Calculated properties

gaseous Sc(OMe), name: methoxoscandium | binary-encounter-Bethe (BEB) theory on G0W0 levels//ωB97X-D3(BJ) (remark: not checked against measurements) | electron-impact TICS at 50 eV 10.0 Å² | electron-impact TICS at 70 eV 10.2 Å² | electron-impact TICS at 100 eV 9.71 Å² | electron-impact TICS at 200 eV 7.59 Å² | electron-impact TICS at 500 eV 4.45 Å² | electron-impact TICS at 1000 eV 2.70 Å²
gaseous CH2Ph, name: benzyl radical | binary-encounter-Bethe (BEB) theory on G0W0 levels//ωB97X-D3(BJ) (remark: not checked against measurements) | electron-impact TICS at 50 eV 16.2 Å² | electron-impact TICS at 70 eV 17.0 Å² | electron-impact TICS at 100 eV 16.4 Å² | electron-impact TICS at 200 eV 12.8 Å² | electron-impact TICS at 500 eV 7.46 Å² | electron-impact TICS at 1000 eV 4.51 Å²
gaseous Cr(CO)4(NMe3), name: tetracarbonyl(trimethylamine)chromium | binary-encounter-Bethe (BEB) theory on Hartree-Fock orbitals with an ωB97M-V threshold (remark: not checked against measurements; its ionization threshold is unsure) | electron-impact TICS at 50 eV 20.8 Å² | electron-impact TICS at 70 eV 23.3 Å² | electron-impact TICS at 100 eV 23.8 Å² | electron-impact TICS at 200 eV 20.3 Å² | electron-impact TICS at 500 eV 12.6 Å² | electron-impact TICS at 1000 eV 7.82 Å²
gaseous NbCl, name: niobium monochloride | binary-encounter-Bethe (BEB) theory on G0W0 levels//ωB97X-D3(BJ) (remark: not checked against measurements) | electron-impact TICS at 50 eV 10.7 Å² | electron-impact TICS at 70 eV 10.7 Å² | electron-impact TICS at 100 eV 9.95 Å² | electron-impact TICS at 200 eV 7.51 Å² | electron-impact TICS at 500 eV 4.26 Å² | electron-impact TICS at 1000 eV 2.54 Å²
gaseous Hf(NH3), name: amminehafnium | binary-encounter-Bethe (BEB) theory on G0W0 levels//ωB97X-D3(BJ) (remark: not checked against measurements) | electron-impact TICS at 50 eV 13.3 Å² | electron-impact TICS at 70 eV 12.6 Å² | electron-impact TICS at 100 eV 11.4 Å² | electron-impact TICS at 200 eV 8.25 Å² | electron-impact TICS at 500 eV 4.57 Å² | electron-impact TICS at 1000 eV 2.71 Å²
gaseous Rh(EtCp)(CO), name: carbonyl(ethylcyclopentadienyl)rhodium | binary-encounter-Bethe (BEB) theory on G0W0 levels//ωB97X-D3(BJ) (remark: not checked against measurements; a ground state's spin is unsure) | electron-impact TICS at 50 eV 26.9 Å² | electron-impact TICS at 70 eV 28.3 Å² | electron-impact TICS at 100 eV 27.7 Å² | electron-impact TICS at 200 eV 22.2 Å² | electron-impact TICS at 500 eV 13.1 Å² | electron-impact TICS at 1000 eV 8.00 Å²
gaseous Cu(CO)3, name: tricarbonylcopper | binary-encounter-Bethe (BEB) theory on G0W0 levels//ωB97X-D3(BJ) (remark: not checked against measurements) | electron-impact TICS at 50 eV 11.1 Å² | electron-impact TICS at 70 eV 12.4 Å² | electron-impact TICS at 100 eV 12.8 Å² | electron-impact TICS at 200 eV 11.4 Å² | electron-impact TICS at 500 eV 7.53 Å² | electron-impact TICS at 1000 eV 4.84 Å²
gaseous Au(PF3), name: (trifluorophosphine)gold | binary-encounter-Bethe (BEB) theory on G0W0 levels//ωB97X-D3(BJ) (remark: not checked against measurements) | electron-impact TICS at 50 eV 11.3 Å² | electron-impact TICS at 70 eV 12.3 Å² | electron-impact TICS at 100 eV 12.5 Å² | electron-impact TICS at 200 eV 10.7 Å² | electron-impact TICS at 500 eV 6.76 Å² | electron-impact TICS at 1000 eV 4.23 Å²
gaseous HfH(NMe2), name: (dimethylamido)hydridohafnium | binary-encounter-Bethe (BEB) theory on G0W0 levels//ωB97X-D3(BJ) (remark: not checked against measurements; the spin-orbit correction may lower a closed shell slightly too much) | electron-impact TICS at 50 eV 15.2 Å² | electron-impact TICS at 70 eV 15.4 Å² | electron-impact TICS at 100 eV 14.5 Å² | electron-impact TICS at 200 eV 11.1 Å² | electron-impact TICS at 500 eV 6.35 Å² | electron-impact TICS at 1000 eV 3.82 Å²
gaseous Sn(SiH3), name: (silyl)tin | binary-encounter-Bethe (BEB) theory on G0W0 levels//ωB97X-D3(BJ) (remark: not checked against measurements) | electron-impact TICS at 50 eV 10.5 Å² | electron-impact TICS at 70 eV 10.0 Å² | electron-impact TICS at 100 eV 8.90 Å² | electron-impact TICS at 200 eV 6.23 Å² | electron-impact TICS at 500 eV 3.32 Å² | electron-impact TICS at 1000 eV 1.93 Å²
gaseous Hf(NMe2), name: (dimethylamido)hafnium | binary-encounter-Bethe (BEB) theory on G0W0 levels//ωB97X-D3(BJ) (remark: not checked against measurements) | electron-impact TICS at 50 eV 15.8 Å² | electron-impact TICS at 70 eV 15.8 Å² | electron-impact TICS at 100 eV 14.8 Å² | electron-impact TICS at 200 eV 11.2 Å² | electron-impact TICS at 500 eV 6.40 Å² | electron-impact TICS at 1000 eV 3.84 Å²
gaseous BMe2, name: dimethylboron | binary-encounter-Bethe (BEB) theory on G0W0 levels//ωB97X-D3(BJ) (remark: not checked against measurements) | electron-impact TICS at 50 eV 8.43 Å² | electron-impact TICS at 70 eV 8.75 Å² | electron-impact TICS at 100 eV 8.37 Å² | electron-impact TICS at 200 eV 6.46 Å² | electron-impact TICS at 500 eV 3.71 Å² | electron-impact TICS at 1000 eV 2.23 Å²
gaseous W(C2Me2)(CO)5, name: (2-butyne)pentacarbonyltungsten | binary-encounter-Bethe (BEB) theory on Hartree-Fock orbitals with an ωB97M-V threshold (remark: not checked against measurements) | electron-impact TICS at 50 eV 24.7 Å² | electron-impact TICS at 70 eV 26.9 Å² | electron-impact TICS at 100 eV 26.9 Å² | electron-impact TICS at 200 eV 22.3 Å² | electron-impact TICS at 500 eV 13.6 Å² | electron-impact TICS at 1000 eV 8.36 Å²
gaseous Ni(C2Me2)(CO)2, name: (2-butyne)dicarbonylnickel | binary-encounter-Bethe (BEB) theory on G0W0 levels//ωB97X-D3(BJ) (remark: not checked against measurements) | electron-impact TICS at 50 eV 17.9 Å² | electron-impact TICS at 70 eV 19.8 Å² | electron-impact TICS at 100 eV 20.1 Å² | electron-impact TICS at 200 eV 17.4 Å² | electron-impact TICS at 500 eV 11.1 Å² | electron-impact TICS at 1000 eV 6.98 Å²
gaseous ScI2, name: scandium diiodide | binary-encounter-Bethe (BEB) theory on G0W0 levels//ωB97X-D3(BJ) (remark: not checked against measurements) | electron-impact TICS at 50 eV 15.8 Å² | electron-impact TICS at 70 eV 15.4 Å² | electron-impact TICS at 100 eV 14.0 Å² | electron-impact TICS at 200 eV 10.2 Å² | electron-impact TICS at 500 eV 5.64 Å² | electron-impact TICS at 1000 eV 3.34 Å²
gaseous Mn(EtCp)(OH), name: (ethylcyclopentadienyl)(hydroxo)manganese | binary-encounter-Bethe (BEB) theory on G0W0 levels//ωB97X-D3(BJ) (remark: not checked against measurements) | electron-impact TICS at 50 eV 21.7 Å² | electron-impact TICS at 70 eV 23.2 Å² | electron-impact TICS at 100 eV 22.9 Å² | electron-impact TICS at 200 eV 18.7 Å² | electron-impact TICS at 500 eV 11.3 Å² | electron-impact TICS at 1000 eV 6.95 Å²
gaseous MgI, name: magnesium monoiodide | binary-encounter-Bethe (BEB) theory on G0W0 levels//ωB97X-D3(BJ) (remark: not checked against measurements) | electron-impact TICS at 50 eV 9.80 Å² | electron-impact TICS at 70 eV 9.20 Å² | electron-impact TICS at 100 eV 8.10 Å² | electron-impact TICS at 200 eV 5.60 Å² | electron-impact TICS at 500 eV 2.96 Å² | electron-impact TICS at 1000 eV 1.72 Å²
gaseous W(PH3), name: (phosphine)tungsten | binary-encounter-Bethe (BEB) theory on G0W0 levels//ωB97X-D3(BJ) (remark: not checked against measurements; a ground state's spin is unsure) | electron-impact TICS at 50 eV 14.4 Å² | electron-impact TICS at 70 eV 14.0 Å² | electron-impact TICS at 100 eV 12.7 Å² | electron-impact TICS at 200 eV 9.30 Å² | electron-impact TICS at 500 eV 5.16 Å² | electron-impact TICS at 1000 eV 3.06 Å²
gaseous Fe(CO)2, name: dicarbonyliron | binary-encounter-Bethe (BEB) theory on G0W0 levels//ωB97X-D3(BJ) (remark: not checked against measurements) | electron-impact TICS at 50 eV 9.56 Å² | electron-impact TICS at 70 eV 10.6 Å² | electron-impact TICS at 100 eV 10.9 Å² | electron-impact TICS at 200 eV 9.56 Å² | electron-impact TICS at 500 eV 6.21 Å² | electron-impact TICS at 1000 eV 3.93 Å²
gaseous Hacnac, name: 4-methylamino-3-penten-2-one | binary-encounter-Bethe (BEB) theory on G0W0 levels//ωB97X-D3(BJ) (remark: not checked against measurements) | electron-impact TICS at 50 eV 18.8 Å² | electron-impact TICS at 70 eV 20.0 Å² | electron-impact TICS at 100 eV 19.6 Å² | electron-impact TICS at 200 eV 15.7 Å² | electron-impact TICS at 500 eV 9.31 Å² | electron-impact TICS at 1000 eV 5.66 Å²
gaseous Ir(Me-amd)(CO)2, name: dicarbonyl(N,N'-dimethylacetamidinato)iridium | binary-encounter-Bethe (BEB) theory on G0W0 levels//ωB97X-D3(BJ) (remark: not checked against measurements) | electron-impact TICS at 50 eV 27.0 Å² | electron-impact TICS at 70 eV 28.8 Å² | electron-impact TICS at 100 eV 28.3 Å² | electron-impact TICS at 200 eV 22.9 Å² | electron-impact TICS at 500 eV 13.7 Å² | electron-impact TICS at 1000 eV 8.38 Å²
gaseous Hf(NMe2)4, name: tetrakis(dimethylamido)hafnium (TDMAH) | binary-encounter-Bethe (BEB) theory on G0W0 levels//ωB97X-D3(BJ) (remark: not checked against measurements) | electron-impact TICS at 50 eV 38.8 Å² | electron-impact TICS at 70 eV 40.8 Å² | electron-impact TICS at 100 eV 39.5 Å² | electron-impact TICS at 200 eV 31.1 Å² | electron-impact TICS at 500 eV 18.1 Å² | electron-impact TICS at 1000 eV 11.0 Å²
gaseous Rh(acac)3, name: tris(acetylacetonato)rhodium | binary-encounter-Bethe (BEB) theory on G0W0 levels//ωB97X-D3(BJ) (remark: not checked against measurements) | electron-impact TICS at 50 eV 52.4 Å² | electron-impact TICS at 70 eV 56.0 Å² | electron-impact TICS at 100 eV 55.3 Å² | electron-impact TICS at 200 eV 44.9 Å² | electron-impact TICS at 500 eV 26.9 Å² | electron-impact TICS at 1000 eV 16.4 Å²
gaseous AlMe(PH3), name: methyl(phosphine)aluminium | binary-encounter-Bethe (BEB) theory on G0W0 levels//ωB97X-D3(BJ) (remark: not checked against measurements) | electron-impact TICS at 50 eV 12.9 Å² | electron-impact TICS at 70 eV 12.7 Å² | electron-impact TICS at 100 eV 11.7 Å² | electron-impact TICS at 200 eV 8.49 Å² | electron-impact TICS at 500 eV 4.67 Å² | electron-impact TICS at 1000 eV 2.75 Å²
gaseous Y(MeCp), name: (methylcyclopentadienyl)yttrium | binary-encounter-Bethe (BEB) theory on G0W0 levels//ωB97X-D3(BJ) (remark: not checked against measurements; a ground state's spin is unsure) | electron-impact TICS at 50 eV 21.4 Å² | electron-impact TICS at 70 eV 21.5 Å² | electron-impact TICS at 100 eV 20.2 Å² | electron-impact TICS at 200 eV 15.4 Å² | electron-impact TICS at 500 eV 8.78 Å² | electron-impact TICS at 1000 eV 5.27 Å²
gaseous SiMe2(NEtMe), name: (ethylmethylamido)dimethylsilicon | binary-encounter-Bethe (BEB) theory on G0W0 levels//ωB97X-D3(BJ) (remark: not checked against measurements) | electron-impact TICS at 50 eV 21.0 Å² | electron-impact TICS at 70 eV 21.8 Å² | electron-impact TICS at 100 eV 20.9 Å² | electron-impact TICS at 200 eV 16.2 Å² | electron-impact TICS at 500 eV 9.35 Å² | electron-impact TICS at 1000 eV 5.62 Å²
gaseous Fe(C6H6)(C4H6), name: (benzene)(butadiene)iron | binary-encounter-Bethe (BEB) theory on G0W0 levels//ωB97X-D3(BJ) (remark: not checked against measurements) | electron-impact TICS at 50 eV 28.7 Å² | electron-impact TICS at 70 eV 30.4 Å² | electron-impact TICS at 100 eV 29.9 Å² | electron-impact TICS at 200 eV 24.2 Å² | electron-impact TICS at 500 eV 14.6 Å² | electron-impact TICS at 1000 eV 8.97 Å²
gaseous AlH(NHtBu), name: (tert-butylamido)hydridoaluminium | binary-encounter-Bethe (BEB) theory on G0W0 levels//ωB97X-D3(BJ) (remark: not checked against measurements) | electron-impact TICS at 50 eV 17.5 Å² | electron-impact TICS at 70 eV 18.2 Å² | electron-impact TICS at 100 eV 17.3 Å² | electron-impact TICS at 200 eV 13.4 Å² | electron-impact TICS at 500 eV 7.70 Å² | electron-impact TICS at 1000 eV 4.63 Å²
gaseous TiCl, name: titanium monochloride | binary-encounter-Bethe (BEB) theory on G0W0 levels//ωB97X-D3(BJ) (remark: not checked against measurements) | electron-impact TICS at 50 eV 8.63 Å² | electron-impact TICS at 70 eV 8.74 Å² | electron-impact TICS at 100 eV 8.28 Å² | electron-impact TICS at 200 eV 6.42 Å² | electron-impact TICS at 500 eV 3.73 Å² | electron-impact TICS at 1000 eV 2.26 Å²
gaseous Y(iPr-fmd), name: (N,N'-diisopropylformamidinato)yttrium | binary-encounter-Bethe (BEB) theory on G0W0 levels//ωB97X-D3(BJ) (remark: not checked against measurements) | electron-impact TICS at 50 eV 30.2 Å² | electron-impact TICS at 70 eV 31.0 Å² | electron-impact TICS at 100 eV 29.5 Å² | electron-impact TICS at 200 eV 22.8 Å² | electron-impact TICS at 500 eV 13.2 Å² | electron-impact TICS at 1000 eV 7.94 Å²